Simulation summary

Cs4AuCuAs2 (C2/m) (at 2 GPa) was studied in DD-r2SCANH, where its theoretical band gap equals 1.7 eV.
When Cu5Sn (phase not stated) is measured, the band gap is 0 eV (metallic, no gap). Cu5Sn (R32) was studied in HSE06, where its theoretical band gap equals 0.0 eV.
Within HSE06, KBaSeCl (P4/mmm) is found to have a theoretical band gap of 3.3 eV.
Within HSE06, BaRuAs (P4/nmm) ((001) plane strained biaxially by +2%, remaining dimensions unchanged) is found to have a theoretical band gap of 0.0 eV.
Within DD-r2SCANH, YSeF (P63/mmc) is found to have a theoretical band gap of 3.1 eV.
Within r2SCANh, AlTe (R-3m) (+0.75% biaxial strain in the (0001) plane) is found to have a theoretical band gap of 1.7 eV.
HfSiSe (P4/nmm) was studied in HSE06, where its theoretical band gap equals 0.0 eV.
ordered Hg0.6Zn0.4Te (I-4m2) (ε_[001] = +2.4%, uniaxial) was studied in HSE06, where its theoretical band gap equals 0.6 eV.
Within PBEsol, CaMoS4 (I41/a) is found to have a theoretical band gap of 0.4 eV.
TiCu2 (P4/nmm) was studied in PBEsol, where its theoretical band gap equals 0.0 eV.
Experimentally, unstrained AlN (P63mc) has a band gap of 6.3 eV (direct). B1 AlN (+1.2% biaxial strain parallel to (001)) was studied in WC, where its theoretical band gap equals 4.2 eV.
Ga5B3P8 (R3m) (using the Ga5B3As8 cell parameters) was studied in GW (G₀W₀@PBE), where its theoretical band gap equals 1.4 eV.
PTaO4 (Cm) was studied in HSE06, where its theoretical band gap equals 2.9 eV.
Within TM, InAl2BAs4 (P3m1) is found to have a theoretical band gap of 0.0 eV.
TaAg2Cu3 (P4mm) (at 16 GPa) was studied in TM, where its theoretical band gap equals 0.0 eV.
Within r²SCAN, TiReS3Se (P3m1) is found to have a theoretical band gap of 0.0 eV.